DFT results

HSE06 hybrid DFT gives HfAu2Zn in P4/mmm, tetragonal a computed band gap of 0.0 eV.
r2SCAN meta-GGA predicts that 2H-barium nickelate in P63/mmc, hexagonal (+1.5% (10-10) biaxial strain) (remark: without LO-TO splitting) has a highest zone-center phonon of 637 cm-1.